| Formula | Space group | Theory | Result |
|---|---|---|---|
| Ta4CN | P-3 | PBEsol | ΔE<sub>f</sub> -0.9 eV atom⁻¹ |
| ordered Sn<sub>0.25</sub>Si<sub>0.75</sub>O<sub>2</sub> | C2 | MACE-MPA-0+D3(BJ) (machine-learned potential) | volume per atom 15 Å³/atom |